Computed values

La₂NiFeO₆ (Pmma, #51) was studied in r2SCAN+U, where its calculated density equals 6.87 g/cm^3 and its density of states at the Fermi level equals 0.113 per eV per atom.

Y₃Mg₂N₄Cl (P3m1, #156) was studied in r²SCAN, where its calculated density equals 4.53 g/cm^3, its energy relative to competing phases equals 21 meV per atom and its cohesive energy of the solid equals 5.33 eV per atom.